Calculated properties

At the r2SCAN meta-GGA level, an In atom (with a share of the trapped electrons; neighbours O at 2.12, 2.18, 2.38 and 2.42 Å; nearest metal Ga at 2.64 Å; 2.2 Å from the defect) at an O vacancy holding one H (charge -1; as H on metal; the missing O was bonded to 1 In and 3 Ga; nearest metals Ga at 1.8 Å, Ga at 2.2 Å, In at 2.2 Å, Ga at 2.4 Å and Ga at 3.0 Å) in amorphous In-Ga-Zn oxide (In:Ga:Zn = 1:3:2) (remark: such values missed their lab check, which had only other elements; a learned potential made the glass; metals trap two of the electrons, and in HSE06 such forms are almost never as stable as charge +1; includes a lasting rearrangement of the glass) shows a ¹¹⁵In quadrupolar coupling constant C_Q of -311 MHz and an electric field gradient asymmetry parameter of 0.68. At the LAK on r2SCAN geometries level, an In atom (bonded to 5 O; 3.83 Å from the defect) at an O vacancy holding one H (charge +1; as H on metal; the missing O was bonded to 2 In and 1 Ga; nearest metals Ga at 2.0 Å, In at 2.4 Å, In at 2.7 Å, In at 3.1 Å and In at 3.3 Å) in amorphous multicomponent oxide with In, Ga and Zn cations in a mole ratio of 10:1:1 (remark: such values missed their lab check, which had only other elements; a learned potential made the glass; the sign means little, as η is near 1) shows a ¹¹⁵In quadrupolar coupling constant C_Q of -88 MHz. According to HSE06 on r2SCAN geometries, an In atom (bonded to 5 O; 2.98 Å from the defect) at an O vacancy (charge +2; the missing O was bonded to 2 In and 2 Ga; nearest metals In at 2.2 Å, Ga at 2.2 Å, Ga at 2.3 Å, In at 2.4 Å and In at 3.0 Å) in amorphous In-Ga-Zn oxide (In:Ga:Zn = 3:2:1) (remark: such values missed their lab check, which had only other elements; a learned potential made the glass; includes a lasting rearrangement of the glass; the sign means little, as η is near 1) has a ¹¹⁵In quadrupolar coupling constant C_Q of 282 MHz. At the HSE06 on r2SCAN geometries level, an In atom (bonded to 6 O; 2.85 Å from the defect) at interstitial H (charge -1; as a hydroxyl; nearest metals Ga at 2.3 Å, Ga at 2.5 Å, In at 2.7 Å, In at 2.9 Å and Ga at 2.9 Å) in a-InGaZnO₄ (cooling rate 3 K/ps) (remark: such values missed their lab check, which had only other elements; a learned potential made the glass; it may ionize in a larger cell; metals trap two of the electrons, and in HSE06 such forms are almost never as stable as charge +1; includes a lasting rearrangement of the glass; the sign means little, as η is near 1) shows a ¹¹⁵In quadrupolar coupling constant C_Q of 224 MHz. At the LAK on r2SCAN geometries level, an In atom (bonded to 5 O and 1 H; to 6 O without the defect; 1.79 Å from the defect) at an O vacancy holding one H (charge -1; as H on metal; the missing O was bonded to 2 In and 1 Ga; nearest metals Ga at 1.5 Å, In at 2.0 Å, In at 2.4 Å, Ga at 3.0 Å and Ga at 3.4 Å) in amorphous In-Ga oxide (In:Ga = 1:2) (remark: such values missed their lab check, which had only other elements; a learned potential made the glass; metals trap two of the electrons, and in HSE06 such forms are almost never as stable as charge +1) shows a ¹¹⁵In quadrupolar coupling constant C_Q of -321 MHz. At the HSE06 on r2SCAN geometries level, an In atom (bonded to 6 O; 2.45 Å from the defect) at interstitial H (charge -1; as a hydroxyl; nearest metals Zn at 2.2 Å, In at 2.5 Å, In at 2.7 Å, Ga at 3.3 Å and Ga at 3.3 Å) in amorphous multicomponent oxide with In, Ga and Zn cations in a mole ratio of 3:1:2 (remark: such values missed their lab check, which had only other elements; a learned potential made the glass; the structure isn't a minimum in HSE06; it may ionize in a larger cell; metals trap two of the electrons, and in HSE06 such forms are almost never as stable as charge +1; includes a lasting rearrangement of the glass) shows a ¹¹⁵In quadrupolar coupling constant C_Q of 311 MHz. According to r2SCAN meta-GGA, an In atom (bonded to 6 O; 3.75 Å from the defect) at interstitial H (charge -1; as a hydroxyl; nearest metals Ga at 2.4 Å, Zn at 2.5 Å, Zn at 2.5 Å, Ga at 2.8 Å and In at 3.0 Å) in amorphous In-Ga-Zn oxide (In:Ga:Zn = 1:4:1) (remark: such values missed their lab check, which had only other elements; a learned potential made the glass; it may ionize in a larger cell; metals trap two of the electrons, and in HSE06 such forms are almost never as stable as charge +1) has a ¹¹⁵In quadrupolar coupling constant C_Q of -291 MHz and an electric field gradient asymmetry parameter of 0.48. According to LAK on r2SCAN geometries, an In atom (bonded to 5 O; 3.30 Å from the defect) at interstitial H (charge -1; as H on metal; nearest metals Zn at 1.7 Å, In at 1.9 Å, Zn at 2.3 Å, In at 2.7 Å and In at 3.3 Å) in amorphous In-Ga-Zn oxide (In:Ga:Zn = 3:1:1) (remark: such values missed their lab check, which had only other elements; a learned potential made the glass; usually not the lowest form at this charge; includes a lasting rearrangement of the glass) has a ¹¹⁵In quadrupolar coupling constant C_Q of -225 MHz. At the HSE06 on r2SCAN geometries level, an In atom (bonded to 6 O at 2.13 to 2.34 Å) (the lower in coupling of 2 such) in amorphous multicomponent oxide with In, Ga and Zn cations in a mole ratio of 5:1:3 (defect-free, quenched sample 2) (remark: such values missed their lab check, which had only other elements; a learned potential made the glass) shows a ¹¹⁵In quadrupolar coupling constant C_Q of -133 MHz. According to r2SCAN meta-GGA, an In atom (bonded to 6 O; 3.91 Å from the defect) at interstitial H (charge -1; as a hydroxyl; nearest metals In at 2.7 Å, In at 2.8 Å, In at 2.9 Å, In at 3.0 Å and In at 3.1 Å) in In₂O₃ with an amorphous structure (remark: such values missed their lab check, which had only other elements; a learned potential made the glass; it may ionize in a larger cell; metals trap two of the electrons, and in HSE06 such forms are almost never as stable as charge +1) has a ¹¹⁵In quadrupolar coupling constant C_Q of 128 MHz and an electric field gradient asymmetry parameter of 0.44. According to r2SCAN meta-GGA, an In atom (bonded to 7 O; to 6 O without the defect; 3.81 Å from the defect) at an O vacancy holding one H (charge +1; as H on metal; the missing O was bonded to 3 In and 1 Zn; nearest metals Zn at 1.9 Å, In at 2.2 Å, In at 2.4 Å, In at 2.6 Å and In at 3.5 Å) in amorphous multicomponent oxide with In, Ga and Zn cations in a mole ratio of 2:1:1 (remark: such values missed their lab check, which had only other elements; a learned potential made the glass) has a ¹¹⁵In quadrupolar coupling constant C_Q of -80 MHz and an electric field gradient asymmetry parameter of 0.63. At the HSE06 on r2SCAN geometries level, an In atom (bonded to 5 O and 1 H; to 6 O without the defect; 1.89 Å from the defect) at an O vacancy holding one H (charge -1; as H on metal; the missing O was bonded to 3 In and 1 Ga; nearest metals In at 1.6 Å, In at 1.7 Å, In at 2.5 Å, In at 3.3 Å and In at 3.4 Å) in amorphous In-Ga-Zn oxide (In:Ga:Zn = 4:1:1) (remark: such values missed their lab check, which had only other elements; a learned potential made the glass; it may ionize in a larger cell; metals trap two of the electrons, and in HSE06 such forms are almost never as stable as charge +1) shows a ¹¹⁵In quadrupolar coupling constant C_Q of 126 MHz.